Calculated properties

Compound & Symmetry & System & Method & DOS near E$_{F}$ (about ±0.2 eV) [states/eV per atom] \\
\hline
ScSnTe (scandium tin telluride) & #129 & pressure: 2 GPa & DFT-HSE06 & 0.357 \\